First-principles data

## ordered HgI0.5Br1.5 in C2
at 0 K, r2SCAN+rVV10 results
largest linear electro-optic coefficient at constant strain: 46.02 pm/V
maximum n³r (clamped): 444.7 pm/V
clamped (n³r/ε)_max with ε along the field: 21.56 pm/V

## CsCuO in Cmcm
DFT (r2SCAN) results
formation energy per atom: -1.08 eV/atom